DFT results

Calculations on SiH3SiH2SiH2 on Ni/Si-terminated NiSi(111) with preadsorbed acac (1.9 nm⁻²) (1.54 nm² cell, acac: acetylacetonate) with RPBE//rev-vdW-DF2 (remark: the same calculation in rev-vdW-DF2 missed its lab check on clean surfaces; the clean surface's cell may differ in width) yield a shift in adsorption energy vs. the clean surface (positive if weaker) of 0.31 eV.
Calculations on Al(CH3)2Cl adsorbed on Al/Ni-terminated NiAl(110) precovered with 1.2 iPr-amd per nm² (1.64 nm² cell, iPr-amd: N,N'-diisopropylacetamidinate) with r2SCAN+rVV10//rev-vdW-DF2 (remark: the same calculation in rev-vdW-DF2 missed its lab check on clean surfaces; the clean surface's cell may differ in width) yield a shift in adsorption energy vs. the clean surface (positive if weaker) of 0.10 eV.
With optB88-vdW//rev-vdW-DF2, we obtain for H2 adsorbed on Ru(0001) precovered with 3.1 Me-amd per nm² (1.59 nm² cell, Me-amd: N,N'-dimethylacetamidinate) (remark: the same calculation in rev-vdW-DF2 missed its lab check on clean surfaces; an adsorbed state may be short-lived; it may split as it lands; the clean surface's cell may differ in width) a shift in adsorption energy vs. the clean surface (positive if weaker) of 0.20 eV.
With RPBE//rev-vdW-DF2, we obtain for Rh(C2H4)2(2,4-pentanedionate) adsorbed on Rh(111) with a precoverage of 7.6 CO per nm² (1.57 nm² cell, acac: acetylacetonate) (remark: the same calculation in rev-vdW-DF2 missed its lab check on clean surfaces; it may split as it lands) a shift in adsorption energy vs. the clean surface (positive if weaker) of 2.09 eV.